First-principles data

With PET-OMAD-S (machine-learned potential), we obtain for Mo₂RuAg (space group P4mm, #99) a V/N of 15.3 Å3/atom.